Simulation summary

O-vacancy defect in low-density a-InGaZnO4 (5.53 g cm⁻³), 168-atom supercell, sample 7 by HSE06 + transition-state theory with r2SCAN prefactors (remark: a learned potential made the glass; not checked against measurements) -> log10 of the defect's diffusivity in cm²/s (at 100 °C, Fermi level at the conduction band minimum, with trapping at charge 0) -23.7, log10 of the defect's diffusivity in cm²/s (at 200 °C, Fermi level at the conduction band minimum, with trapping at charge 0) -18.8, log10 of the defect's diffusivity in cm²/s (at 300 °C, Fermi level at the conduction band minimum, with trapping at charge 0) -15.6, log10 of the defect's diffusivity in cm²/s (at 400 °C, Fermi level at the conduction band minimum, with trapping at charge 0) -13.5
hydroxylated α-cristobalite SiO2(101) (single silanols, 4.9 OH/nm²), reaction O-SiH2I* + H → O-SiH2* + HI (ligand's removal by a hydrogen atom; following O-H* + SiH2I2 → O-SiH2I* + HI; the grafted Si is bonded to one O of the surface), cell area 1.63 nm² by RPBE//r2SCAN+rVV10 (remark: not checked against measurements; no saddle was found) -> activation barrier (from the adsorbed state) -0.05 eV, overall barrier (largest rise from any state to a later one, desorption included) 0.08 eV
monoclinic HfO2 (P21/c), Tc on Hf's site, net spin 0 μB at charge +3 and 1 μB at charge +2 by DD-r2SCAN (remark: such values missed their lab check) -> emission width at 0 K (electron capture at charge +3) 0.52 eV
surface reaction Ru(cyclo[CH2CHCHCHCHCH])(C6H6)_ads → Ru(C6H6)_ads + cyclo[CH2CHCHCHCHCH]_ads on Ru(10-15) by harmonic transition-state theory on r2SCAN+rVV10//rev-vdW-DF2 (remark: the same calculation in rev-vdW-DF2 missed its lab check on barriers) -> log10 of the forward rate constant in s⁻¹ (200 °C) 7.1, log10 of the forward rate constant in s⁻¹ (300 °C) 8.2, log10 of the forward rate constant in s⁻¹ (400 °C) 8.9, log10 of the backward rate constant in s⁻¹ (300 °C, per site at unit coverages) 2.9